Simulation summary

formula & space group & case & functional & result \\
\hline
calcite-type AlBO$_3$ & - & interstitial lithium atom ($\mathrm{Li_{i}}$) & r²SCAN, against HSE06's band edges & defect's donor level, below the conduction-band bottom 1.66 eV; defect's acceptor level, above the valence-band top 7.58 eV; defect's deepest level, from the nearer band edge 1.66 eV \\
ordered Ga$_{0.5}$Al$_{0.5}$Sb & I$\bar{4}$2d, No. 122 & interstitial hydrogen atom ($\mathrm{H_{i}}$) & r²SCAN, against HSE06's band edges & defect's donor level, below the conduction-band bottom 0.93 eV; defect's acceptor level, above the valence-band top 0.47 eV; defect's deepest level, from the nearer band edge 0.47 eV; formation energy of interstitial H⁺ at the valence-band top 1.44 eV \\